At the r²SCAN level, As substituting for Sb (As_Sb) in tetragonal InAl4PSb4 (I-4, no. 82) (substitution level 1/12) shows an a-axis length of 9.580 Å, a cell length c of 6.069 Å, a mean dopant–neighbour distance over the 4 closest atoms of 2.545 Å and an atomic volume change ΔΩ/Ω0 of -1.577 %.
At the r²SCAN+D3(BJ) level, monoclinic ZrSnS3Se (Cm, no. 8) shows a V/N of 24.0 Å³ per atom.
At the GGA-PBEsol level, a neutral Si-site vacancy (V_Si) in orthorhombic tantalum gallium silicide Ta5Ga2Si (Fmmm, no. 69) (32-atom simulation cell) (remark: doubtful: it relaxed to a cell whose proportions differ from the given one's by over 8%) shows a density of states within about 0.4 eV of the Fermi energy of 0.550 states/eV per atom.
According to WC, a (11-20) slab of hexagonal scandium antimonide ScSb (P6_3/mmc, no. 194) (thickness t = 4.1 Å) has an ionization potential (IP) of 5.46 eV.
According to r²SCAN, Pt substituting for In (Pt_In) in hexagonal YInO3 (P6_3cm, no. 185) (substitution level 1/6) has a net spin magnetic moment per cell of 1 μ_B and a maximum site-projected spin moment of 0.440 μ_B.
According to DFT-LDA, a neutral P-on-As antisite (site 2 of 3) in Ga4Al2P3As3 (Pm) (24-atom cell, from the pure elements) (remark: doubtful: it includes the strain energy of another functional's geometry) has an energy of formation of -0.15 eV.
According to DFT-LDA, a (100) slab of tetragonal mercury zinc selenide Hg3ZnSe4 (I-42m, no. 121) (thickness t = 15.0 Å) has an ionization potential (IP) of 5.87 eV.
At the PET-OMAD-S (machine-learned potential) level, monoclinic Mg12S10TeSe (C2, no. 5) shows an aggregate shear-wave velocity VS of 2.572 km s⁻¹ and a Debye temperature from elastic wave velocities of 300.7 K.
At the GGA-PBEsol level, tetragonal tantalum niobium arsenide TaNb2As (I-4, no. 82) shows a lowest zone-center optical phonon frequency (negative if imaginary) of 69.82 cm^-1.
According to GGA-PBEsol, a neutral O-site vacancy (V_O) (next to 3 Mg and 1 Ti) in inverse spinel Mg2TiO4 (Imma, no. 74) (28-atom simulation cell) has a mean radial shift ⟨Δr⟩ of the defect's first neighbours (negative if inward) of 0.113 Å and a maximum host-atom displacement of 0.182 Å.
At the PET-OMat-S (machine-learned potential) level, triclinic manganese zirconium selenide Mn2ZrSe4 (P-1, no. 2) shows a V/N of 22.1 Å³ per atom.
At the r²SCAN level, the (10-10) surface of Sc3Ir2Co (P-3m1) (7.7 Å film) shows a density of states within about 0.2 eV of the Fermi energy of 0.525 states/eV per atom, a spin polarization ratio near the Fermi energy of -8.09 % and a maximum site-projected spin moment of 1.725 μ_B.